Calculated properties

When ordered YTlTe1.5S0.5 (space group No. 8) is calculated with DFT (LDA) (remark: doubtful: it includes the strain energy of another functional's geometry), the E_mix (ref. YTlTe2 and YTlS2, both R-3m) is 12.24 meV per atom.